compound & case & method & remark & stable charge state at the a-InGaZnO$_{4}$ VBM [e] & defect charge state with the Fermi level at the conduction band edge of amorphous InGaZnO$_{4}$ [e] \\
\hline
O vacancy with added S near the amorphous SiO$_{2}$/amorphous InGaZnO$_{4}$ interface (model 2) & a-InGaZnO$_{4}$ side of interface 2, d = 1.3 Å & HSE06 hybrid DFT & one site in one model; shallow levels aren't counted; includes a wider rearrangement of the stack; its depth differs with its charge & 4 & 0.00 \\
near-interfacial V_O defect containing 2 added H atoms, a-Al$_{2}$O$_{3}$ on a-InGaZnO$_{4}$ & a-InGaZnO$_{4}$ side of interface 1, d = 1.5 Å & HISS & one site in one model; shallow levels aren't counted; the passivant doesn't stay bonded at the defect; includes a wider rearrangement of the stack & 4 & 2 \\